Calculated properties

polar orthorhombic ZrO2 (Pca2_1) (010) surface, polar axis c, bare, lowest termination found | r²SCAN+rVV10 (remark: not checked against measurements) | surface energy: 1.96 J/m²